Computed values

Calculations on RuTiSr2O6 (P4/mmm, #123) (-1.5% biaxial strain in the (001) plane) with PBEsol yield a near-Fermi-level density of states (DOS, window half-width ≈ 0.2 eV) of 0.318 states/eV per atom, an energy relative to the unstrained structure of 7.577 meV/atom and a direction-averaged in-plane stress σ_ip (positive for tension) of -6.847 GPa. With PBE, we obtain for SnSi3CGe3 (Amm2, #38) an average volume per atom of 19 Å³/atom.